DFT results

MgZnTe2 (R3m), -1.5% uniaxial strain along [11-20], other dimensions held
functional: DFT (PBEsol)
energy relative to the unstrained cell: 1.562 meV/atom
uniaxial stress, positive in tension: -1.039 GPa

rock-salt titanium(III) nitride (Fm-3m, No. 225)
functional: DFT (PBE)
elastic constant C44: 162.1 GPa
measured: C44 163 GPa (cubic)

Mn3Ge (Pm-3m)
functional: DFT (PBEsol)
remark: doubtful
magnetic moment: 1.3 μB/atom
measured: Mn3Ge (D0_22, I4/mmm): saturation moment per atom 0.23 μB (298 K, composition Mn3.4Ge)

TiGeO4 (Cmmm), -1% biaxial strain in the (100) plane
functional: DFT (PBE)
energy relative to the unstrained cell: 3.867 meV/atom
mean in-plane stress, positive in tension: -5.728 GPa

Ba2In2MnO6 (I4/mmm, No. 139)
functional: DFT (PBE)
remark: doubtful
density of states within about 0.4 eV of the Fermi level: 0.151 states/eV per atom
spin polarisation near the Fermi level: -19.31 %

Li5O5Ta (C2/m, No. 12)
functional: DFT (PBE)
remark: doubtful
electron effective mass: 0.97 m_e

GeNi2ZnZr2 (Amm2, No. 38), under uniaxial strain of +2% in the [010] direction
functional: DFT (PBEsol)
calculated band gap: 0.0 eV

ordered Ta0.5Nb0.5N (C2/m, No. 12), under uniaxial strain of -2.4% in the [100] direction
functional: r2SCAN meta-GGA
density of states within about 0.2 eV of the Fermi level: 0.305 states/eV per atom
uniaxial stress, positive in tension: -7.519 GPa